First-principles data

hexagonal lanthanum(III) oxide, Y–Al complex (YLa–AlLa), charge -1, spin 1/2, about Cs symmetry, nucleus: La with 7 O at 2.34 to 2.74 Å, 6.64 Å from the atom with the most spin, mean of 2 alike / DD-PBE0 on HSE06 geometries (remark: the isotropic part lacks core polarization) / ¹³⁹La Fermi contact hyperfine coupling: 14.8 MHz / ¹³⁹La dipolar hyperfine term A_dip (A∥ = A_iso + 2A_dip): -0.24 MHz
alpha-Al2O3 (R-3c), La on Al's site next to interstitial Cu, charge 0, spin 1/2, about C1 symmetry, nucleus: La with 9 O at 2.15 to 2.95 Å, part of the defect, 2.78 Å from the atom with the most spin / PBEsol on HSE06 geometries (remark: hardly checked against measurements for such a metal; this charge is never the stable one; the isotropic part lacks core polarization) / ¹³⁹La Fermi contact hyperfine coupling: 146 MHz / ¹³⁹La dipolar hyperfine term A_dip (A∥ = A_iso + 2A_dip): 17.3 MHz
hafnon (hafnium orthosilicate), La–La complex (LaHf–LaHf), charge 0, spin 1, about C1 symmetry, nucleus: La with 8 O at 2.26 to 2.48 Å, part of the defect, 4.83 Å from the atom with the most spin / HSE (remark: the defect's images may have set the spin's place; the isotropic part lacks core polarization) / ¹³⁹La Fermi contact hyperfine coupling: -2.21 MHz / ¹³⁹La dipolar hyperfine term A_dip (A∥ = A_iso + 2A_dip): 19.7 MHz
m-hafnium dioxide, La–C complex (LaHf–CO), charge +2, spin 1/2, on the O site with 3 Hf at a mean 2.08 Å, about C1 symmetry, nucleus: La with 7 O at 2.23 to 2.90 Å, part of the defect, 3.22 Å from the atom with the most spin / r2SCAN on HSE06 geometries (remark: the isotropic part lacks core polarization) / ¹³⁹La Fermi contact hyperfine coupling: 12.4 MHz / ¹³⁹La dipolar hyperfine term A_dip (A∥ = A_iso + 2A_dip): 4.58 MHz
zirconium orthosilicate (ZrSiO4) (I41/amd, no. 141), substitutional La impurity at the Zr site (LaZr), charge 0, spin 1/2, about C1 symmetry, nucleus: La with 8 O at 2.32 to 2.48 Å, part of the defect, 4.87 Å from the atom with the most spin / r2SCAN on HSE06 geometries (remark: the defect's images may have set the spin's place; the isotropic part lacks core polarization) / ¹³⁹La Fermi contact hyperfine coupling: 16.5 MHz / ¹³⁹La dipolar hyperfine term A_dip (A∥ = A_iso + 2A_dip): 11.7 MHz
ordered Hf0.5Zr0.5O2 (Pc, no. 7), Sc–La complex (ScHf–LaHf), polar orthorhombic phase, Hf and Zr in alternate (001) planes, charge -1, spin 1/2, about C1 symmetry, nucleus: La with 8 O at 2.30 to 2.94 Å, part of the defect, 2.31 Å from the atom with the most spin / HSE (remark: this charge is never the stable one; the isotropic part lacks core polarization) / ¹³⁹La Fermi contact hyperfine coupling: 133 MHz / ¹³⁹La dipolar hyperfine term A_dip (A∥ = A_iso + 2A_dip): 46.2 MHz
monoclinic zirconium oxide (P21/c, no. 14), Nb–La complex (NbZr–LaZr), charge -1, spin 1/2, about C1 symmetry, nucleus: La with 7 O at 2.27 to 2.45 Å, part of the defect, 3.37 Å from the atom with the most spin / r2SCAN on HSE06 geometries (remark: hardly checked against measurements for such a metal; the isotropic part lacks core polarization) / ¹³⁹La Fermi contact hyperfine coupling: 0.04 MHz / ¹³⁹La dipolar hyperfine term A_dip (A∥ = A_iso + 2A_dip): 0.55 MHz